CsRhSeS [R3m]
functional: RPA@r²SCAN
excess enthalpy over a mechanical mixture of R3̄m CsRhSe₂ and R3̄m CsRhS₂: 7.158 meV/atom